CaNiGe in P4/nmm by DFT (r2SCAN) → density of states N(E) averaged over approximately E_F ± 0.2 eV 0.690 states/eV per atom
dicobalt triselenide, film, in (0001) orientation,, around 10 angstroms thick, outermost cobalt swapped out for iron by rVV10 (remark: doubtful: the cells may differ in a second way, such as a distortion that only some of them made, so their differences needn't come from the stated change) → density of states N(E) averaged over approximately E_F ± 0.2 eV 0.588 states/eV per atom
Hf2 N4 V1 Zr1 in #160, (11-20) facet, t_film = 7.9 Å by vdW-DF-cx → density of states N(E) averaged over approximately E_F ± 0.2 eV 0.525 states/eV per atom
L12 CoPt3, (1 1 1) facet, t_film = 6.6 Å by SCAN+rVV10 → density of states N(E) averaged over approximately E_F ± 0.2 eV 0.878 states/eV per atom, spin polarisation near the Fermi level -31.97 %, max. atomic spin moment m_s 2.292 Bohr magnetons
Fe1 Ga5 Ru4 in #123 by HSEsol → density of states N(E) averaged over approximately E_F ± 0.2 eV 0.353 states/eV per atom, spin polarisation near the Fermi level -19.29 %, max. atomic spin moment m_s 2.591 Bohr magnetons
Ir1 Zn1 Zr2 in #11, (0 1 0) facet, t_film = 4.3 Å by DFT (r2SCAN) → density of states N(E) averaged over approximately E_F ± 0.2 eV 0.808 states/eV per atom
Hf4 S5 Se1 Te2 in #6, isolated sheet, number of layers: 2 by DFT (LDA) → density of states N(E) averaged over approximately E_F ± 0.2 eV 0.148 states/eV per atom
Ag7Cu3 in P4/mmm, (101) surface, 8.5 Å film by hybrid DFT (HSE06) → density of states N(E) averaged over approximately E_F ± 0.2 eV 0.260 states/eV per atom
ordered In0.8Ga0.2Te in #71, (0 1 0) facet, t_film = 6.1 Å by DFT (r2SCAN) (remark: doubtful) → density of states N(E) averaged over approximately E_F ± 0.2 eV 0.289 states/eV per atom
Ta5 W4 Zn1 in #123, (1 0 1) facet, t_film = 9.5 Å by hybrid DFT (HSE06) → density of states N(E) averaged over approximately E_F ± 0.2 eV 0.455 states/eV per atom
Co1 Ni2 Te2 in #72 by r²SCAN+rVV10 → density of states N(E) averaged over approximately E_F ± 0.2 eV 0.507 states/eV per atom
U2Ni2Sn in P4/mbm, (100) surface, 10.0 Å film by DFT (PBEsol) → density of states N(E) averaged over approximately E_F ± 0.2 eV 1.826 states/eV per atom, spin polarisation near the Fermi level 44.86 %, max. atomic spin moment m_s 1.179 Bohr magnetons
InSn3Se4 in P4/mmm by DFT (PBEsol) → density of states N(E) averaged over approximately E_F ± 0.2 eV 0.215 states/eV per atom, shear modulus (VRH average) 24.81 GPa, Young's modulus E in the Hill approximation 64.83 GPa, stiffness matrix element C11 92.58 GPa, stiffness matrix element C12 60.28 GPa, stiffness matrix element C13 18.06 GPa
Rh1 Sb1 Zn1 in #216, (1 1 0) facet, t_film = 12.8 Å by DFT (PBEsol) → density of states N(E) averaged over approximately E_F ± 0.2 eV 0.542 states/eV per atom
Au1 Ba2 Si1 in #160 by BEEF-vdW → density of states N(E) averaged over approximately E_F ± 0.2 eV 0.715 states/eV per atom, avg. Fermi velocity v_F 3.052 10⁵ m/s
Au1 Ga1 in #62, (1 1 0) facet, t_film = 6.2 Å by DFT (PBEsol) → density of states N(E) averaged over approximately E_F ± 0.2 eV 0.287 states/eV per atom
Ba2As in Fm-3m, (110) surface, 13.6 Å film by vdW-DF2 → density of states N(E) averaged over approximately E_F ± 0.2 eV 1.236 states/eV per atom
As1 Cr1 Pd1 in #62, (0 0 1) facet, t_film = 15.1 Å by vdW-DF → density of states N(E) averaged over approximately E_F ± 0.2 eV 0.400 states/eV per atom, spin polarisation near the Fermi level 48.18 %, max. atomic spin moment m_s 3.349 Bohr magnetons
O1 Zn1 Zr3 in #63, (1 1 0) facet, t_film = 6.5 Å by DFT (PBEsol) → density of states N(E) averaged over approximately E_F ± 0.2 eV 1.096 states/eV per atom
Ni2 Ru1 W1 in #119, (1 0 0) facet, t_film = 7.4 Å by DFT (r2SCAN) → density of states N(E) averaged over approximately E_F ± 0.2 eV 1.025 states/eV per atom
Ni2 Sn3 in #194, (0001) facet, t_film = 18.5 Å by DFT (LDA) → density of states N(E) averaged over approximately E_F ± 0.2 eV 0.469 states/eV per atom
MnCo4Pd in P2/m by LDA+SOC → density of states N(E) averaged over approximately E_F ± 0.2 eV 1.199 states/eV per atom, max. atomic spin moment m_s 2.627 Bohr magnetons, largest single-atom μ_orb (magnitude) 0.077 Bohr magnetons
Cu3 Pt4 W1 in #139 by DFT (PBEsol) → density of states N(E) averaged over approximately E_F ± 0.2 eV 0.540 states/eV per atom, shear modulus (VRH average) 92.31 GPa, Young's modulus E in the Hill approximation 245.5 GPa, stiffness matrix element C11 325.7 GPa, stiffness matrix element C12 209.5 GPa, stiffness matrix element C13 195.8 GPa
Mg2RhSi in P63/mmc, (11-20) surface, 10.4 Å film by hybrid DFT (HSE06) → density of states N(E) averaged over approximately E_F ± 0.2 eV 0.290 states/eV per atom